Relaxed structures from a DFT study of an O vacancy near the interface of orthorhombic HfO2(100) on amorphous Al2O3

They can include metastable forms and reference structures, such as a clean host or a free molecule. Learned potentials proposed many of the starting structures, and made any amorphous part.

A periodic cell (Al108Hf100O361, charge +1, net moment 1 μB), relaxed in HSE06:
569
Lattice="11.312 11.2991 0 -11.2096 11.2991 0 0 0 24.4026" pbc="T T T"
O 7.133 15.211 0.035
O -4.095 15.276 0.014
O -7.639 8.148 0.126
O 3.612 8.152 0.106
O -3.755 8.636 0.104
O 7.492 8.86 0.08
O -6.76 10.746 0.092
O 4.497 10.719 0.108
O 6.312 12.789 0.091
O -5.022 12.92 0.073
O 1.429 14.686 0.149
O -2.615 17.455 0.134
O 1.369 3.391 0.151
O -2.676 6.066 0.161
O -6.49 15.83 0.226
O 4.736 15.751 0.245
O -1.216 10.036 0.376
O -1.114 21.286 0.392
O -0.175 6.444 0.522
O -9.422 10.948 0.528
O 1.808 10.949 0.528
O -2.217 13.506 0.529
O 9.055 13.474 0.522
O -0.106 17.728 0.506
Hf -4.857 11.095 0.93
Hf -2.424 4.215 1.135
Hf 4.14 6.386 1.061
Hf 6.33 11.045 1.137
Hf 1.953 12.949 1.117
Hf -9.291 12.96 1.116
Hf -2.369 15.565 1.127
Hf 4.197 17.663 1.062
Hf -0.21 8.311 1.204
Hf -0.103 19.562 1.255
Hf 1.076 5.063 1.413
Hf 1.138 16.347 1.407
Hf -3.725 7.179 1.5
Hf -7.984 9.702 1.469
Hf 3.209 9.69 1.459
Hf -1.366 11.919 1.547
Hf 5.576 14.304 1.452
Hf -5.675 14.352 1.452
Hf -3.678 18.544 1.484
Hf 9.923 11.912 1.556
O -7.428 13.131 1.804
O 3.827 13.08 1.805
O -3.118 10.908 1.963
O 8.163 10.919 1.952
O -0.655 4.039 2.079
O 1.529 8.55 2.066
O -0.604 15.363 2.087
O 1.628 19.886 2.088
O -5.349 6.148 2.225
O 5.923 6.206 2.226
O -1.831 7.892 2.408
O -1.787 19.235 2.395
O 0.454 1.154 2.483
O 2.811 5.64 2.512
O -6.151 10.196 2.461
O 5.039 10.184 2.5
O 0.484 12.453 2.482
O -3.9 14.734 2.536
O 7.343 14.677 2.545
O 2.852 16.935 2.524
O -7.378 7.968 2.722
O 3.85 7.976 2.722
O -5.153 12.535 2.673
O 6.085 12.477 2.708
O 1.642 3.394 2.759
O -2.92 5.629 2.782
O -0.717 10.237 2.845
O 1.69 14.685 2.757
O -2.87 16.993 2.752
O -0.653 21.552 2.861
O 0.406 6.356 3.119
O -4.162 8.505 3.109
O 7.078 8.57 3.077
O -8.581 10.903 3.131
O 2.642 10.889 3.138
O 0.444 17.739 3.071
O -1.826 13.061 3.223
O 9.444 13.055 3.223
O 4.933 15.209 3.203
O -6.317 15.258 3.209
Hf -2.482 9.621 3.686
Hf 8.803 9.629 3.703
Hf -6.854 11.943 3.71
Hf -0.136 2.888 3.762
Hf -4.682 5.1 3.845
Hf 2.113 7.397 3.777
Hf 4.356 11.933 3.753
Hf -0.094 14.183 3.761
Hf -4.617 16.422 3.833
Hf 2.19 18.712 3.778
Hf 3.076 4.075 4.103
Hf -1.406 6.333 4.067
Hf -5.927 8.62 4.087
Hf 5.316 8.6 4.103
Hf -10.426 10.859 4.101
Hf 0.801 10.854 4.105
Hf -3.665 13.138 4.068
Hf 7.608 13.13 4.087
Hf 3.121 15.378 4.106
Hf -1.35 17.642 4.064
O -3.556 11.069 4.623
O 7.704 11.068 4.623
O -8.024 13.316 4.622
O 3.213 13.32 4.63
O -1.287 4.306 4.668
O -5.818 6.575 4.696
O 5.442 6.58 4.701
O 0.957 8.819 4.653
O -1.237 15.62 4.655
O 1.021 20.126 4.657
O 0.165 1.292 5.116
O 2.418 5.816 5.115
O -2.069 8.081 5.071
O -6.57 10.368 5.105
O 4.678 10.356 5.117
O 0.207 12.596 5.119
O 2.463 17.121 5.113
O -2.016 19.38 5.062
O -4.29 14.841 5.162
O 6.97 14.827 5.174
O -5.417 12.601 5.342
O -3.138 17.115 5.347
O 1.315 3.542 5.378
O -3.193 5.807 5.357
O -7.7 8.095 5.359
O 3.551 8.088 5.364
O -0.924 10.336 5.414
O 10.339 10.332 5.413
O 5.831 12.593 5.35
O 1.359 14.846 5.377
O -0.184 6.55 5.813
O -4.66 8.83 5.807
O 6.602 8.827 5.799
O -9.169 11.058 5.838
O 2.087 11.06 5.835
O -2.41 13.329 5.827
O 8.852 13.321 5.827
O -6.886 15.584 5.84
O 4.379 15.585 5.831
O -0.127 17.853 5.8
Hf -2.547 4.073 6.397
Hf 4.21 6.337 6.396
Hf -0.298 8.598 6.381
Hf -4.772 10.866 6.371
Hf 6.487 10.861 6.378
Hf -9.259 13.09 6.386
Hf 1.987 13.091 6.394
Hf -2.499 15.373 6.39
Hf 4.269 17.641 6.39
Hf -0.236 19.9 6.381
Hf 0.961 5.122 6.715
Hf -3.522 7.39 6.703
Hf -8.003 9.66 6.733
Hf 3.245 9.657 6.737
Hf -1.273 11.913 6.716
Hf 10 11.91 6.716
Hf -5.734 14.162 6.732
Hf 5.525 14.16 6.738
Hf 1.014 16.425 6.716
Hf -3.472 18.688 6.707
O -5.205 6.231 7.25
O 6.056 6.235 7.248
O -0.724 3.961 7.295
O 1.526 8.545 7.291
O -2.976 10.775 7.303
O 8.287 10.774 7.299
O -7.438 13.001 7.292
O 3.815 13.003 7.291
O -0.675 15.265 7.291
O 1.585 19.847 7.29
O 0.473 1.115 7.719
O 2.732 5.646 7.697
O -1.758 7.924 7.745
O 0.515 12.415 7.72
O -3.964 14.707 7.743
O 7.297 14.701 7.749
O 2.788 16.945 7.694
O -1.705 19.226 7.739
O -6.21 10.169 7.778
O 5.046 10.166 7.778
O 1.614 3.374 8.024
O -2.837 5.644 7.961
O -7.364 7.919 7.972
O 3.891 7.917 7.974
O -0.645 10.159 8.003
O -5.08 12.443 8.005
O 6.177 12.439 8.005
O 1.661 14.675 8.024
O -2.786 16.948 7.957
O -0.589 21.459 8.001
O 0.393 6.258 8.447
O 7.163 8.477 8.447
O 0.446 17.563 8.442
O -4.098 8.473 8.451
O -8.558 10.753 8.496
O 2.697 10.755 8.495
O 9.432 13.048 8.476
O -1.832 13.053 8.477
O -6.312 15.261 8.478
O 4.948 15.26 8.477
Hf -0.187 2.846 9.023
Hf -4.653 5.131 8.991
Hf 2.12 7.353 8.985
Hf 8.831 9.672 9.05
Hf -6.828 11.871 9.025
Hf 4.428 11.87 9.024
Hf -0.14 14.147 9.023
Hf -4.602 16.43 8.989
Hf 2.177 18.654 8.983
Hf -2.433 9.67 9.053
Hf -1.41 6.358 9.339
Hf -10.424 10.766 9.287
Hf 0.83 10.765 9.289
Hf -1.358 17.659 9.337
Hf 3.097 3.989 9.351
Hf -5.885 8.537 9.388
Hf 5.373 8.536 9.386
Hf -3.632 13.133 9.407
Hf 7.631 13.133 9.405
Hf 3.146 15.29 9.351
O -5.908 6.497 9.815
O 5.352 6.496 9.813
O 0.938 8.759 9.909
O -8.022 13.249 9.919
O 3.237 13.251 9.918
O 0.992 20.059 9.907
O -1.231 4.333 9.981
O -3.569 11.11 9.96
O 7.692 11.109 9.956
O -1.18 15.635 9.98
O 2.44 5.717 10.222
O 2.49 17.019 10.221
O 0.196 1.192 10.281
O 0.244 12.494 10.28
O -4.225 14.874 10.333
O 7.032 14.872 10.335
O -1.996 8.088 10.395
O -1.944 19.388 10.391
O -3.23 5.855 10.516
O -6.532 10.302 10.485
O 4.726 10.3 10.481
O -3.178 17.155 10.513
O -7.746 8.032 10.631
O 3.513 8.031 10.629
O -0.987 10.385 10.6
O 10.275 10.385 10.598
O 1.304 3.463 10.692
O -5.491 12.631 10.683
O 5.768 12.629 10.678
O 1.355 14.764 10.691
O -4.524 8.852 11.002
O 6.735 8.851 10.997
O -0.194 6.583 11.172
O -9.166 10.882 11.176
O 2.093 10.884 11.173
O -2.364 13.318 11.153
O 8.896 13.317 11.15
O -6.874 15.524 11.207
O 4.385 15.526 11.205
O -0.142 17.884 11.171
Hf -9.341 12.858 11.495
Hf 1.918 12.859 11.494
Hf -2.67 4.138 11.626
Hf 4.082 6.258 11.599
Hf -0.249 8.709 11.625
Hf -2.619 15.438 11.626
Hf 4.135 17.559 11.601
Hf -0.194 20.009 11.623
Hf -4.769 10.815 11.679
Hf 6.489 10.814 11.673
Hf 0.795 5.028 11.88
Hf -3.419 7.382 11.94
Hf 0.848 16.329 11.879
Hf -3.368 18.682 11.935
Hf -7.882 9.51 12.089
Hf 3.373 9.509 12.085
Hf -1.243 11.906 12.148
Hf 10.019 11.906 12.145
Hf -5.894 14.029 12.189
Hf 5.368 14.029 12.184
O -5.38 6.789 12.328
O 5.882 6.787 12.323
O -0.86 4.088 12.634
O -0.807 15.389 12.633
O 2.359 5.891 12.71
O -2.87 10.63 12.674
O 8.391 10.63 12.667
O -7.81 13.259 12.726
O 3.45 13.26 12.723
O 2.411 17.195 12.709
O 1.49 8.497 12.758
O 1.543 19.8 12.761
O 0.394 1.623 12.902
O 0.446 12.923 12.903
O -4.124 14.682 12.938
O 7.136 14.68 12.936
O -2.96 5.68 13.069
O -1.618 8.054 13.099
O -0.205 10.304 13.084
O -2.908 16.981 13.067
O -1.566 19.355 13.097
O -0.153 21.603 13.084
O -6.068 9.778 13.159
O 5.188 9.777 13.151
O -5.112 12.224 13.18
O 6.147 12.223 13.172
O -7.459 7.688 13.393
O 3.8 7.684 13.388
O -3.897 8.209 13.82
O 7.363 8.212 13.813
O -1.872 1.94 13.89
Al -0.338 2.952 13.922
O 1.362 3.849 13.88
Al -5.656 7.759 13.87
Al 5.604 7.758 13.859
O -8.407 10.408 13.872
O 2.849 10.406 13.867
O -1.819 13.241 13.892
Al -0.286 14.254 13.922
O 1.413 15.153 13.877
Al 2.099 7.133 14.013
Al 8.644 9.473 14.043
Al 2.153 18.435 14.015
Al -2.618 9.472 14.052
O -6.804 15.07 14.104
O 4.457 15.07 14.103
Al 1.183 9.878 14.165
Al -8.327 14.176 14.156
Al 2.933 14.177 14.152
Al 1.237 21.18 14.164
Al -3.324 14.01 14.337
Al 7.936 14.01 14.335
O 0.314 6.337 14.425
O 0.368 17.64 14.426
Al -3.605 5.723 14.71
Al -1.118 7.325 14.708
Al -3.553 17.02 14.707
Al -1.065 18.628 14.703
O -5.354 6.057 14.778
O 5.907 6.057 14.773
Al -4.838 11.633 14.806
Al 6.42 11.631 14.798
Al -7.064 9.917 14.976
Al 4.191 9.914 14.967
Al 4.46 5.139 15.172
O -3.506 10.518 15.238
O 7.754 10.519 15.228
Al 4.513 16.436 15.174
O 2.748 5.788 15.332
O 1.567 8.39 15.258
O 2.803 17.089 15.332
O 1.622 19.692 15.262
O -3.212 4.124 15.391
Al 0.966 4.936 15.373
O 5.237 8.489 15.449
O -1.268 9.018 15.374
O -3.155 15.424 15.392
Al 1.02 16.237 15.372
O -1.215 20.32 15.373
O -6.021 8.491 15.462
O -4.256 13.114 15.479
O 7.003 13.111 15.473
O -8.86 13.396 15.535
O 2.389 13.4 15.529
O -0.5 3.849 15.558
O -10.492 10.943 15.606
O 0.763 10.941 15.607
O -0.445 15.149 15.56
O -2.363 6.563 15.712
O -2.312 17.868 15.705
O -6.212 11.282 15.781
O 5.042 11.282 15.769
O -8.043 9.914 16.495
O 3.209 9.911 16.486
Al -9.538 12.189 16.485
Al 1.709 12.195 16.48
Al -1.932 3.989 16.621
Al -0.292 9.926 16.561
Al -1.877 15.282 16.625
Al -0.235 21.227 16.558
O 4.428 4.859 16.925
Al 6.093 8.109 16.945
Al 2.196 8.606 16.915
Al -3.086 10.267 16.932
Al 8.182 10.267 16.919
O 4.48 16.154 16.927
Al 2.255 19.908 16.916
Al -5.171 8.112 16.965
O -2.219 2.326 17.233
O 1.151 5.207 17.195
Al -3.92 13.285 17.171
Al 7.344 13.284 17.162
O -2.171 13.626 17.247
O 1.208 16.512 17.194
O -3.437 8.594 17.297
O 7.825 8.596 17.285
Al 2.905 5.633 17.442
O -4.643 6.433 17.406
O -1.486 10.863 17.427
O 9.779 10.865 17.424
Al 4.323 10.959 17.448
Al 2.962 16.936 17.443
O -4.587 17.733 17.397
Al -6.927 10.958 17.466
Al -2.742 6.854 17.642
Al -2.687 18.158 17.623
O 0.484 1.384 17.725
O 3.069 7.352 17.742
O -3.937 11.598 17.745
O 7.329 11.595 17.735
O 0.525 12.687 17.723
O 3.131 18.655 17.744
O 0.711 9.134 17.785
O -8.418 11.938 17.842
O 2.839 11.945 17.831
O 0.769 20.44 17.785
O -5.941 9.378 17.898
O 5.311 9.374 17.865
O -4.797 14.5 17.925
O 6.47 14.496 17.919
Al -5.297 16.142 17.888
Al 5.967 16.137 17.89
O -2.325 5.053 17.972
O -2.272 16.361 17.965
Al -1.18 1.214 18.143
O -0.982 7.123 18.236
Al -1.136 12.506 18.163
O -0.927 18.427 18.235
Al 0.204 5.822 18.572
Al 0.265 17.129 18.569
O -6.174 11.572 18.995
O 5.08 11.55 18.989
Al 1.687 12.382 19.145
Al -9.567 12.38 19.153
O 3.081 5.321 19.267
Al 0.036 8.307 19.28
O 3.138 16.627 19.27
Al 0.094 19.613 19.275
Al 6.917 11.379 19.44
O 1.195 6.967 19.473
Al 4.943 9.191 19.541
Al -4.344 11.395 19.458
O 1.255 18.276 19.47
Al -6.291 9.202 19.585
O -1.145 2.065 19.738
O 1.645 2.828 19.728
O -3.32 6.784 19.707
Al 3.027 7.212 19.726
O -1.08 13.38 19.746
O 1.703 14.132 19.724
O -0.413 16.007 19.742
O -5.386 16.243 19.652
O 5.878 16.23 19.654
O -3.28 18.107 19.7
Al 3.093 18.521 19.725
O -0.472 4.699 19.75
O 4.941 7.458 19.834
O -8.066 9.173 19.817
O 3.18 9.172 19.802
Al -2.274 5.114 19.939
O -6.304 7.461 19.853
Al -2.218 16.415 19.917
O -10.737 11.146 19.975
O 0.522 11.144 19.956
O -1.476 8.868 20.12
O 8.736 11.429 20.078
O -2.512 11.453 20.054
O -1.419 20.172 20.111
Al 3.018 3.867 20.219
Al 3.08 15.166 20.21
O -3.181 3.667 20.324
Al -4.99 6.445 20.328
Al 6.262 6.46 20.319
O 6.387 9.918 20.289
O -4.876 9.966 20.346
O 6.795 12.905 20.341
O -6.794 14.127 20.296
O 4.471 14.12 20.279
O -3.132 14.978 20.293
Al 0.048 3.162 20.381
Al -6.776 12.376 20.428
Al 4.474 12.373 20.408
O -4.463 12.919 20.366
Al 0.11 14.474 20.384
Al -4.979 14.674 20.417
Al 6.283 14.661 20.424
O -8.46 11.85 20.502
O 2.795 11.851 20.493
Al -1.061 10.552 20.645
Al 8.584 13.23 20.63
Al -2.668 13.252 20.628
Al -9.214 10.209 20.734
Al 2.037 10.209 20.727
Al 10.202 10.549 20.655
O 0.815 8.908 20.96
O 0.867 20.209 20.961
Al -2.397 7.668 21.122
Al -2.344 18.969 21.087
O -1.984 5.968 21.548
O -1.931 17.272 21.525
O 3.02 7.141 21.788
O 3.06 18.453 21.802
O 2.486 4.27 21.915
O 5.037 11.597 21.939
O 2.575 15.555 21.917
O -3.55 8.688 22.025
Al 6.28 10.244 22.012
O -6.227 11.601 21.956
O 0.181 2.719 22.091
O -4.871 6.231 22.063
O 7.769 8.77 22.057
Al -4.959 10.252 22.095
O 0.247 14.043 22.097
O -4.799 17.601 22.064
O -5.037 14.867 22.239
O 6.209 14.802 22.253
O 0.462 6.318 22.435
Al 0.271 8.074 22.392
O -8.502 10.067 22.415
O 2.773 10.068 22.402
O -1.009 10.531 22.397
O 10.248 10.504 22.421
O 8.714 13.294 22.414
O -2.532 13.366 22.402
O 0.537 17.575 22.42
Al 0.396 19.33 22.385
O -5.988 8.859 22.548
O 5.27 8.868 22.507
Al 2.122 5.873 22.636
Al 2.201 17.151 22.636
Al -7.686 8.522 22.802
Al 3.567 8.518 22.78
Al 1.756 2.961 22.885
O -1.436 7.954 22.889
Al 1.827 14.25 22.884
O -1.332 19.212 22.852
Al -4.696 7.748 23.1
Al 6.576 7.817 23.095
Al -7.578 11.444 23.096
Al 3.697 11.43 23.107
Al -1.248 5.972 23.274
Al -4.003 13.828 23.317
Al 7.255 13.784 23.335
Al -1.179 17.271 23.251
Al -1.129 2.441 23.413
Al 8.994 9.422 23.383
Al -2.451 9.542 23.39
O -3.869 10.826 23.398
O -8.493 12.902 23.391
O 2.781 12.889 23.396
Al -1.078 13.765 23.414
Al -5.156 16.318 23.38
Al 6.072 16.26 23.389
O -1.275 4.197 23.753
O 0.818 8.901 23.814
Al 0.25 10.64 23.788
O -1.222 15.522 23.758
O 0.892 20.16 23.826
Al 0.367 21.914 23.821
O -0.14 1.067 24.206
O -0.097 12.394 24.207
O -5.372 6.647 24.313
O 5.942 6.745 24.336
O 2.433 5.816 24.36
O 2.495 17.106 24.36
